- Rb2Al2Sb2O7 in P-3m1, #164: HSE calculated least direct gap 4.81 eV, calculated band gap with spin-orbit coupling 4.64 eV
- Li2Ba2HfS5 in C2/m, #12, (10-1) slab: r²SCAN surface energy 0.36 J/m²
- YFe2B2 in I4/mmm, #139: r²SCAN (remark: the magnetic order is undecided) net magnetic moment 0.59 μB per atom
- MnN in P6_3/mmc, #194, (10-10) slab: r²SCAN (remark: on (10−10), next to Mn and N) barrier to splitting gaseous H2 in r2SCAN 0.656 eV, energy of H2's fragments side by side in r2SCAN 0.02 eV, transition-state energy for splitting H2 in r2SCAN 0.66 eV
- MnGe2Te4 in R-3m: r2SCAN+rVV10 volume 27.1 Å³ per atom
- Hg3TeS2 in Imm2, #44, (121) slab: r2SCAN+rVV10 surface energy 0.38 J/m²
- NiAs-type TiSb in P63/mmc, (10-10) surface, slab: large: RPBE adsorption energy of H by RPBE -0.57 eV
- Ca3In2As4 in Pnnm, #58: r²SCAN shear modulus 32 GPa, Young's modulus 79 GPa
- Ba16Hf15SiO48 in Fm-3m, #225, spin-paired calculation: HSE volume 14.3 Å³ per atom
- rock-salt InSe in Fm-3m, #225: r2SCAN+rVV10 net magnetic moment 0.00 μB per atom
- Cr2SiO4 in Fddd, #70, v(Si)× center, Si-rich: r²SCAN formation energy 5.54 eV
- MgCdTe2 in P-4m2, #115: r2SCAN+rVV10 bulk modulus 40 GPa
- Bi6MoO12 in R-3, #148: r2SCAN, of the electrons alone, at long wavelengths refractive index 2.565, birefringence 0.029
- PbGeS2 in P2_1/c, #14: HSE06+D3 calculated least direct gap 2.15 eV, density 6.09 g/cm³, energy above competing phases 26 meV/atom
- LiCu6Au12 in R-3, #148, (11-20) slab: r²SCAN surface energy 1.06 J/m²
- CdZn4Se5 in I-4, #82, (132) slab: r2SCAN+rVV10 surface energy 0.54 J/m²
- Y2IrAl8 in P4/mmm, #123, v(Y)× center, Y-rich: r²SCAN formation energy 2.85 eV
- Li3BaGe2 in C2/m, #12, (100) slab: r²SCAN (remark: on (100), C next to Ba and Li, H to Ba and Ge) energy of CH4's fragments side by side in r2SCAN 0.04 eV
- GdCdIn2 in Cmcm, #63, (010) slab: r²SCAN surface energy 0.79 J/m²
- BaSr4O5 in C2/m: r²SCAN density 5.24 g/cm³, energy above competing phases 17 meV/atom, cohesive energy 5.25 eV/atom
- Ruddlesden-Popper Sr2HfO4: r2SCAN+rVV10 shear modulus 79 GPa, Young's modulus 199 GPa
- BaSeO4 in Pnma, #62, gap: HSE06, wavelength: 589, thickness: 500: r2SCAN+rVV10 calculated Kane energy of the transition across the least direct gap 0.08 eV
- NaTa3N5 in Cmcm, #63: r²SCAN elongation of the equilibrium shape 1.05, flatness of the equilibrium shape 1.19, share of the equilibrium shape on its main form of face 27 %, mean surface energy of the equilibrium shape 1.19 J/m², formation energy of a 5 nm particle -1.056 eV per atom, sphericity of the equilibrium shape 0.91
- Ca4GeSiO8 in F-43m, (100) surface: r²SCAN surface energy 1.11 J/m²